According to r2SCAN+rVV10, C10H10Cl2CoN2O2 (C2/c) has a magnetic moment per atom of 0.11 μB/atom.